Sb-substituted 3C-SiC (F-43m) at a doping level of 3.0×10²¹ atoms/cm³ (6.25% of C lattice positions), periodic dopants in charge state q = 0, undoped lattice parameters from r2SCAN, w/o SOC | HSE06 on r²SCAN geometries (remark: not checked against measurements) | mean energy of the lowest Sb p level in the valence band (above the valence band edge): -0.970 eV | bottom of the lowest Sb p level in the valence band (above the valence band edge): -1.01 eV | top of the lowest Sb p level in the valence band (above the valence band edge): -0.950 eV | filling of the lowest Sb p level in the valence band: 100 % | share on Sb of the lowest Sb p level in the valence band: 39 %